Calculated properties

LAK on r2SCAN geometries run on amorphous In-Ga-Zn-O (In:Ga:Zn = 1:1:2), Zn atom (bonded to 4 O at 1.94 to 2.02 Å) (the lower in coupling of 2 such), defect-free, quenched sample 1 (remark: such values missed their lab check; a learned potential made the glass) finished: C_Q (e²qQ/h) of ⁶⁷Zn = -11.0 MHz